According to r2SCAN on HSE06 geometries, a silicon monovacancy next to an oxygen atom occupying a carbon lattice site in 3C-carborundum (3C polytype, charge -1, spin 1/2, about Cs symmetry, nucleus: C with 3 Si at 1.83 Å, with the most spin) (remark: in a test radical the isotropic part was over 25% off the all-electron value) has an isotropic HFCC for ¹³C of 170 MHz and a dipolar ¹³C hyperfine coupling constant T (A∥ = a_iso + 2T) of 57.5 MHz.